Calculated properties

- vacancy-ordered double perovskite Rb2WCl6 (111), 22.7 Å film: PBEsol surface energy 0.1 J/m2